formula  space group  functional  result
LiPu2Br6  P-31m, no. 162  r2SCAN+rVV10  PDOS(EF) of plutonium 6d orbitals per eV per atom of Pu 0.084; PDOS(EF) of plutonium 5f orbitals per eV per atom of Pu 3.37; PDOS(EF) of bromine 4p orbitals per eV per atom of Br 0.038
TlPbBr2Cl  Cmcm, no. 63  r2SCAN+rVV10 shifted to the HSE06 gap  energy at which direct absorption first reaches 1 per micrometre 3.58 eV; computed absorption onset relative to the band gap 0.16 eV; energy at which direct absorption first reaches 10 per micrometre 4.09 eV; α_dir(589 nm) 0.00 per μm; maximum theoretical PV efficiency for a 0.5-micrometer-thick absorber (direct absorption only) 0.9 %